## trigonal Nb2VCN2 (P3m1, #156), F-on-C substitution (6-fold site), 1 of 8 replaced
DFT-PBEsol results
substitution energy E_sub: -0.96 eV

## tetragonal lead titanium oxide (P4mm, #99), Lu-on-Ti substitution, 1 of 8 replaced
mBEEF results
remark: doubtful: it includes the strain energy of another functional's geometry
substitution energy E_sub: 1.41 eV

## L12 TaRh3 (Pm-3m), In substituting for Ta, 1 in 8
DFT (r2SCAN) results
remark: doubtful
substitution energy E_sub: 1.54 eV

## tetragonal NbVMo6 (P4/mmm, #123), Re-on-Mo substitution (site 2 of 3), 1 of 24 replaced
AM05 results
remark: doubtful: it includes the strain energy of another functional's geometry
substitution energy E_sub: -0.21 eV

## Ta4Al2CN (P-3m1), P substituting for N, 1 in 4
MACE-MPA-0 (machine-learned potential) results
substitution energy E_sub: 2.00 eV

## 1T-platinum disulphide, Hf-on-Pt substitution, 1 of 9 replaced
DFT (LDA) results
remark: doubtful: it includes the strain energy of another functional's geometry
substitution energy E_sub: -2.72 eV

## monoclinic V2Se3 (Cm, #8), Ti-on-vanadium substitution (site 2 of 3), 1 of 12 replaced
DFT-PBEsol results
remark: doubtful: the cells may be in different spin or electronic states, so their differences needn't come from the stated change
substitution energy E_sub: -1.39 eV

## triclinic Fe3Al2Si3 (P-1, #2), Hf-on-Fe substitution (12-fold site), 1 of 12 replaced
AM05 results
remark: doubtful: it includes the strain energy of another functional's geometry
substitution energy E_sub: 3.76 eV

## triclinic KGeTaS5 (P-1, #2), Hf-on-Ta substitution, 1 of 6 replaced
hybrid DFT (HSE06) results
remark: doubtful: it includes the strain energy of another functional's geometry
substitution energy E_sub: -0.11 eV

## trigonal YZr3C2S2 (P3m1, #156), Si-on-C substitution (next to 6 Zr), 1 of 8 replaced
hybrid DFT (HSE06) results
substitution energy E_sub: 1.91 eV

## tetragonal NaAlSi (P4/nmm, #129), Ge-on-Si substitution, 1 of 8 replaced
MACE-MPA-0 (machine-learned potential) results
substitution energy E_sub: -0.34 eV

## tetragonal ZrIr2Pd (P4/mmm, #123), W-on-Zr substitution, 1 of 8 replaced
DFT-PBEsol results
substitution energy E_sub: 1.91 eV

## HfCuAl5 (P4/mmm), Zn substituting for Cu, 1 in 4
vdW-DF2 results
remark: doubtful: it includes the strain energy of another functional's geometry
substitution energy E_sub: 1.01 eV

## MgHgS2 (Cm), Cu substituting for Mg (site 2 of 2), 1 in 8
DFT (LDA) results
remark: doubtful: it includes the strain energy of another functional's geometry
substitution energy E_sub: 3.37 eV

## CuSn2S4 (I41/amd), Zn substituting for Cu, 1 in 4
DFT (LDA) results
remark: doubtful: it includes the strain energy of another functional's geometry
substitution energy E_sub: -0.14 eV

## cinnabar-type mercury(II) telluride, Al-on-Hg substitution, 1 of 12 replaced
DFT (r2SCAN) results
substitution energy E_sub: -0.08 eV

## monoclinic Cu2As2O7 (copper diarsenate) (C2/c, #15), Cl-on-O substitution (site 1 of 4), 1 of 28 replaced
r2SCAN+D3(BJ)-ATM results
remark: not the ground state; doubtful: it includes the strain energy of another functional's geometry
substitution energy E_sub: 2.62 eV

## orthorhombic ScIrGa (Pnma, #62), Pb-on-Ga substitution, 1 of 8 replaced
DFT (r2SCAN) results
substitution energy E_sub: 1.57 eV

## CaCuF5 (C2/c), Sc substituting for Ca, 1 in 4
r2SCAN+D3(BJ)-ATM results
remark: not the ground state; doubtful: it includes the strain energy of another functional's geometry
substitution energy E_sub: -3.42 eV

## orthorhombic AgSe2NbO7 (Cmcm, #63), Al-on-Se substitution, 1 of 8 replaced
r2SCAN+D3(BJ) results
substitution energy E_sub: -3.98 eV

## Ge3Si (P3m1), N substituting for Si (site 1 of 4), 1 in 12
PET-OMat-S (machine-learned potential) results
substitution energy E_sub: 1.93 eV

## A15 trimolybdenum silicide (Pm-3n, #223), Li-on-Si substitution, 1 of 8 replaced
MACE-MPA-0 (machine-learned potential) results
substitution energy E_sub: 2.21 eV

## Sn3O4 (P21/c), Tl substituting for Sn (3-fold site), 1 in 12
DFT (r2SCAN) results
remark: doubtful: it includes the strain energy of another functional's geometry
substitution energy E_sub: 2.00 eV

## hexagonal HfN (hafnium(III) nitride) (P63/mmc, #194), C-on-N substitution, 1 of 24 replaced
DFT-PBEsol results
substitution energy E_sub: 1.92 eV

## monoclinic ordered Sn0.4Ge0.2Si0.4 (C2/m, #12), As-on-Ge substitution, 1 of 6 replaced
DFT-PBEsol results
substitution energy E_sub: 0.29 eV

## Rb2AgBiCl6 (I4/m), Se substituting for Cl (4-fold site), 1 in 18
DFT-PBEsol results
substitution energy E_sub: 2.33 eV

## tetragonal NpCuPO (P4/nmm, #129), Lu-on-Np substitution, 1 of 8 replaced
DFT-PBEsol results
substitution energy E_sub: -1.12 eV

## tetragonal ScIr2In (P4/mmm, #123), Au-on-Ir substitution, 1 of 16 replaced
DFT-PBEsol results
substitution energy E_sub: 0.35 eV

## Ca4Hf4O11 (Pm), La substituting for Hf (6-fold site), 1 in 8
OFR2 results
remark: doubtful: it includes the strain energy of another functional's geometry
substitution energy E_sub: 1.04 eV

## rhombohedral Y2Rh3Au (R-3m, #166), In-on-Au substitution, 1 of 4 replaced
DFT (r2SCAN) results
substitution energy E_sub: 0.02 eV

## monoclinic Cd5ZnSeTe5 (Cm, #8), Sb-on-Te substitution (site 1 of 5), 1 of 15 replaced
GAM results
remark: doubtful: it includes the strain energy of another functional's geometry
substitution energy E_sub: 1.57 eV

## trigonal ordered Ga0.75Al0.25Se (P3m1, #156), I-on-Se substitution (site 5 of 8), 1 of 24 replaced
r2SCAN+D3(BJ) results
remark: doubtful
substitution energy E_sub: 1.82 eV